DFT results

| Compound | Case | Theory | Principal component of A(¹⁴N) with the smallest absolute value [MHz] | ¹⁴N HFC principal value Aii (second largest in magnitude) [MHz] | Largest-magnitude principal value of the ¹⁴N hyperfine tensor [MHz] | Core contribution to A_iso(¹⁴N) [MHz] |
|---|---|---|---|---|---|---|
| β-Si3N4 | aluminum on the silicon site complexed with a vacant nitrogen site, charge -1, spin 1/2, on the N site with 3 Si at a mean 1.73 Å, about Cs symmetry, nucleus: N with 2 Si at 1.70 Å and 1 Al at 1.89 Å, 2.98 Å from the atom with the most spin | HSE06 hybrid DFT | 9.50 | 9.58 | 13.3 | -0.93 |